Computed values

With PBE+D3(BJ), we obtain for InGaSeTe in R3m a lowest Γ-point phonon frequency excluding acoustic modes (imaginary reported as negative) of 42.79 1/cm.
Calculations on NiSnSb2 in R3m with SevenNet-0 (machine-learned potential) yield a lowest Γ-point phonon frequency excluding acoustic modes (imaginary reported as negative) of 34.18 1/cm.
With PET-OMat-S (machine-learned potential), we obtain for TiIrSi2 in P21/m a lowest Γ-point phonon frequency excluding acoustic modes (imaginary reported as negative) of 98.91 1/cm.
With PET-OMat-S+D3(BJ) (machine-learned potential), we obtain for HfSn2Se6 in C2/m a lowest Γ-point phonon frequency excluding acoustic modes (imaginary reported as negative) of 33.22 1/cm.
Calculations on Na4MgTe2Cl2 in I4/mmm with GGA-PBE yield a lowest Γ-point phonon frequency excluding acoustic modes (imaginary reported as negative) of 10.75 1/cm.
With SevenNet-l3i5+D3(BJ) (machine-learned potential), we obtain for SnZnSe2 in R3m a lowest Γ-point phonon frequency excluding acoustic modes (imaginary reported as negative) of 30.58 1/cm.
Calculations on CoCuSn2 in P-3m1 with PET-OMat-S (machine-learned potential) yield a lowest Γ-point phonon frequency excluding acoustic modes (imaginary reported as negative) of 127.7 1/cm.
Calculations on SnGe4C in P3m1 with PET-MAD-S 1.6 (machine-learned potential) yield a lowest Γ-point phonon frequency excluding acoustic modes (imaginary reported as negative) of 44.96 1/cm.
Calculations on KCuMnS2 in I-4m2 with MACE-MPA-0 (machine-learned potential) yield a lowest Γ-point phonon frequency excluding acoustic modes (imaginary reported as negative) of 40.59 1/cm.
Calculations on Ga4AlAs4Sb in Imm2 with GGA-PBE yield a lowest Γ-point phonon frequency excluding acoustic modes (imaginary reported as negative) of 47.96 1/cm.
Calculations on TaMo2 in Cmcm with MACE-MPA-0 (machine-learned potential) yield a lowest Γ-point phonon frequency excluding acoustic modes (imaginary reported as negative) of 117.3 1/cm.
Calculations on Cd4ZnTe5 in R3m with GGA-PBEsol yield a lowest Γ-point phonon frequency excluding acoustic modes (imaginary reported as negative) of 20.54 1/cm.